| Crystal | Case | Method | Remark | Result |
|---|---|---|---|---|
| oxygen vacancy in amorphous InGaZnO4 (cooling rate 3 K/ps) | mean value over the sites | DD-PBE0 + transition-state theory with r²SCAN prefactors | a learned potential made the glass; not checked against measurements | log10 of the lowest-barrier hop's rate per second (charge +2, the vacancy moves, at 100 °C) 3.5; log10 of the lowest-barrier hop's rate per second (charge +2, the vacancy moves, at 250 °C) 6.2; log10 of the lowest-barrier hop's rate per second (charge +2, the vacancy moves, at 400 °C) 7.7 |
| an O vacancy in amorphous In-Ga-Zn oxide (In:Ga:Zn = 1:2:1) | mean over sites | HISS + transition-state theory with r²SCAN prefactors | a learned potential made the glass; not checked against measurements | log10 of the lowest-barrier hop's rate per second (charge +2, the vacancy moves, at 100 °C) 4.6; log10 of the lowest-barrier hop's rate per second (charge +2, the vacancy moves, at 250 °C) 7.0; log10 of the lowest-barrier hop's rate per second (charge +2, the vacancy moves, at 400 °C) 8.3 |
| interstitial H2 in a-InGaZnO with In:Ga:Zn = 4:2:3 | averaged over void-adjacent sites | HSE06 + transition-state theory with r²SCAN prefactors | a learned potential made the glass; not checked against measurements | log10 of the lowest-barrier hop's rate per second (charge 0, from H2 to one H on metal and a hydroxyl, at 100 °C) 7.1; log10 of the lowest-barrier hop's rate per second (charge 0, from H2 to one H on metal and a hydroxyl, at 250 °C) 8.6; log10 of the lowest-barrier hop's rate per second (charge 0, from H2 to one H on metal and a hydroxyl, at 400 °C) 9.4 |
| H_i in amorphous Ga2O3 | mean value over the sites | HISS + transition-state theory with r²SCAN prefactors | a learned potential made the glass; not checked against measurements | log10 of the lowest-barrier hop's rate per second (charge -1, from H on metal to a hydroxyl, at 100 °C) -6.6; log10 of the lowest-barrier hop's rate per second (charge -1, from H on metal to a hydroxyl, at 250 °C) -0.9; log10 of the lowest-barrier hop's rate per second (charge -1, from H on metal to a hydroxyl, at 400 °C) 2.3 |
| an O vacancy holding one H in amorphous In-Ga-Zn oxide (In:Ga:Zn = 5:1:3) | mean over sites | HISS + transition-state theory with r²SCAN prefactors | a learned potential made the glass; not checked against measurements; in r2SCAN it would probably ionise first at some sites | log10 of the lowest-barrier hop's rate per second (charge +1, H moves among the metals, at 100 °C) -12.1; log10 of the lowest-barrier hop's rate per second (charge +1, H moves among the metals, at 250 °C) -4.8; log10 of the lowest-barrier hop's rate per second (charge +1, H moves among the metals, at 400 °C) -0.8 |
| interstitial H2 in a-InGaZnO with In:Ga:Zn = 2:1:2 | averaged over void-adjacent sites | HSE06 (relaxed in HSE06) + transition-state theory with r²SCAN prefactors | a learned potential made the glass; not checked against measurements | log10 of the lowest-barrier hop's rate per second (charge 0, from H2 to one H on metal and a hydroxyl, at 100 °C) 7.7; log10 of the lowest-barrier hop's rate per second (charge 0, from H2 to one H on metal and a hydroxyl, at 250 °C) 8.9; log10 of the lowest-barrier hop's rate per second (charge 0, from H2 to one H on metal and a hydroxyl, at 400 °C) 9.6 |
| V_O+2H complex in a-InGaZnO (In:Ga:Zn = 1:3:6) | mean value over the sites | HISS + transition-state theory with r²SCAN prefactors | a learned potential made the glass; not checked against measurements | log10 of the lowest-barrier hop's rate per second (charge 0, from two H on metals to one H on metal and a hydroxyl, at 100 °C) -4.6; log10 of the lowest-barrier hop's rate per second (charge 0, from two H on metals to one H on metal and a hydroxyl, at 250 °C) 0.4; log10 of the lowest-barrier hop's rate per second (charge 0, from two H on metals to one H on metal and a hydroxyl, at 400 °C) 3.3 |
| V_OH defect (one H inside an O vacancy) in amorphous In2O3 | mean value over the sites | HSE06 + transition-state theory with r²SCAN prefactors | a learned potential made the glass; not checked against measurements; in r2SCAN it would probably ionise first at some sites | log10 of the lowest-barrier hop's rate per second (charge +1, from H on metal to a hydroxyl, at 100 °C) -2.3; log10 of the lowest-barrier hop's rate per second (charge +1, from H on metal to a hydroxyl, at 250 °C) 2.0; log10 of the lowest-barrier hop's rate per second (charge +1, from H on metal to a hydroxyl, at 400 °C) 4.5 |